Computed values

HSE06 hybrid DFT run on potassium chlorosulfate in P-3m1 finished: theoretical energy gap = 6.00 eV
HSE06 hybrid DFT run on Eu1 F8 Sb1 in P2_1/m finished: theoretical energy gap = 4.64 eV
HSE06 hybrid DFT run on ScPdAs in P63mc finished: theoretical energy gap = 0.00 eV
HSE06 hybrid DFT run on Cl6 Mn1 Pb1 Tl1 in P1 finished: theoretical energy gap = 1.73 eV